Task: estimate the GFN1-xTB (tight binding) result for Ga₅AlP₂As₄ [No. 146].
Answer: wavenumber of the lowest-lying optical phonon at the Brillouin zone centre (negative if imaginary) 54.15 cm-1